## gallium(III) phosphide (P63mc, #186), bands: hse06, direction: fastest, kelvin: 300, field: 100, length: 50
ensemble Monte Carlo (on r2SCAN's valleys corrected by HSE06) results
remark: with couplings borrowed from higher states
maximum electron drift velocity: 1.07 10⁷ cm/s
field required for 90% of maximum electron velocity: 59 kV/cm
relative decrease in electron velocity between the peak-velocity field and twice that field: 11 %
electron v_d (100 kV/cm): 1.06 10⁷ cm/s
average energy per electron in an electric field of 100 kV/cm: 0.157 eV
electron ⟨v⟩ over the first 50 nm travelled at F = 100 kV/cm: 1.16 10⁷ cm/s

## Cd1 Os5 Ti6 (P4/mmm, #123)
r²SCAN results
ΔH_f: -0.7 eV atom⁻¹

## In1 Li1 Mg4 Si1 (P4/mmm, #123)
the RPA on formation and cohesion (on r2SCAN's orbitals) results
atomisation energy per atom within the random phase approximation (RPA): 2.13 eV atom⁻¹

## AlCr12Rh7O48 (R3), gap: HSE06, wavelength: 589, thickness: 30
an independent-particle absorption spectrum (r2SCAN+U, shifted to HSE06's gap) results
calculated absorption onset relative to the band gap: 0.04 eV
refractive index at 589 nm: 3.11
birefringence Δn at 589 nm: 0.009